{"formula": "Si(100)(2×1)-H, one H atop each dimer atom", "case": "etch step (*Si)2(*SiH)SiCl + Cl2(g) → (*Si)(*SiH)SiCl2 + *SiCl (Cl2 breaking the Si-Si back bond), surface area of 1.18 nm² per cell", "xc": "ωB97M-V//r²SCAN+rVV10", "remark": "not checked against measurements", "ΔE from the separated reactants to the product [eV]": -2.03}
{"formula": "reaction of adsorbed Ni(tmeda)(CH3)Cl with adsorbed H to give adsorbed Ni(tmeda)Cl and adsorbed CH4 on Ni(111)", "case": "tmeda: tetramethylethylenediamine", "xc": "rev-vdW-DF2", "remark": "this method puts whole depositions too far uphill", "energy of reaction with all species adsorbed separately [eV]": -0.78}
{"formula": "dissociation of adsorbed CHCHNH2 into CHCHNH* and H* on Al-terminated Ni2Al3(10-11)", "xc": "r²SCAN+rVV10//rev-vdW-DF2", "remark": "not checked against measurements", "energy of reaction with all species adsorbed separately [eV]": -0.55}
{"formula": "MoF6* + B* → MoF5* + BF* on Mo(110) predosed to 23.2 B per nm²", "case": "in-plane cell area 1.12 nm²", "xc": "r²SCAN+rVV10//rev-vdW-DF2", "remark": "this method puts whole depositions too far uphill; a ligand has nearly left the adsorbed molecule", "energy of reaction with all species adsorbed separately [eV]": -1.50}
{"formula": "AlH2I* → AlH2* + I* step on a θ-CuAl2(101) slab with mixed Al/Cu termination", "xc": "optB88-vdW//rev-vdW-DF2", "remark": "this method puts whole depositions too far uphill", "energy of reaction with all species adsorbed separately [eV]": -0.10}
{"formula": "reaction SiH3CH3* → CH3* + SiH3* on Co/Si-terminated CoSi(100) precovered with 3.2 Me-amd per nm²", "case": "1.56 nm² cell, Me-amd: N,N'-dimethylacetamidinate", "xc": "optB88-vdW//rev-vdW-DF2", "remark": "not checked against measurements; it may split as it lands; the layer has a lower arrangement that the search missed", "energy of reaction with all species adsorbed separately [eV]": -0.11}
{"formula": "reaction EtCpH* → (EtCp)* + H* on Al/Ru-terminated RuAl(110)", "case": "EtCpH: 1-ethylcyclopentadiene", "xc": "optB88-vdW//rev-vdW-DF2", "remark": "not checked against measurements", "energy of reaction with all species adsorbed separately [eV]": -0.29}
{"formula": "dissociation of adsorbed AlBrI into AlBr* and I* on Al-terminated ZrAl3(110) (D0₂₃ structure)", "xc": "rev-vdW-DF2", "remark": "this method puts whole depositions too far uphill", "energy of reaction with all species adsorbed separately [eV]": 0.06}